{"formula": "TlGaBi2", "sg": "P-4m2", "xc": "PBE", "average band velocity magnitude at EF [10⁵ m/s]": 6.316}
{"formula": "ordered Ta0.5Nb0.5P", "sg": "Pmm2", "xc": "SCAN", "remark": "doubtful", "average band velocity magnitude at EF [10⁵ m/s]": 3.778}
{"formula": "body-centered cubic gold", "xc": "PBE", "average band velocity magnitude at EF [10⁵ m/s]": 13.75, "second-order elastic constant C11 [GPa]": 131.8, "second-order elastic constant C12 [GPa]": 141.4, "second-order elastic constant C44 [GPa]": 55.21}
{"formula": "YAgOTe", "sg": "R3m", "xc": "PBE", "average band velocity magnitude at EF [10⁵ m/s]": 2.526}